Computed values

Formula & Space group & Method & Compression modulus [GPa] \\
\hline
TiNb2C3 & P-3m1 & r2SCAN meta-GGA & 294 \\